Simulation summary

1. MgHg₂CdS₄ (I4̄2m): r2SCAN+rVV10 crystallographic density Dx 5.62 g/cc, signed distance to the hull of all other phases (positive above) 42 meV atom⁻¹, atomization energy per atom 2.82 eV atom⁻¹
2. TlSbSi₂S₆ (C2/c): r2SCAN+rVV10 crystallographic density Dx 3.45 g/cc, signed distance to the hull of all other phases (positive above) 58 meV atom⁻¹, atomization energy per atom 3.89 eV atom⁻¹